Computed values

When an O atom (neighbours Ga at 1.83 Å (which has 4 O), In at 2.13 Å (5 O), In at 2.13 Å (5 O)) in InGaZnO$_{4}$ in a low-density amorphous state at 5.53 g/cm³ (quenched sample no. 4, free of defects, convolved with a 1 eV broadening function, energies calibrated on the observed peak of ZnO) is calculated with r2SCAN with a full core hole (remark: such values missed their lab check; a learned potential made the glass), the O K-edge XANES onset energy at σ = 0.25 Mb is 531.71 eV, the O K-edge XAS centroid (528–548 eV) is 538.53 eV, the location of the 1st of 3 maxima in the O K-edge absorption cross-section is 533.1 eV, the O K-edge XAS peak position (peak 2 of 3) is 538.2 eV and the oxygen K-edge NEXAFS peak position (3rd peak out of 3) is 545.2 eV.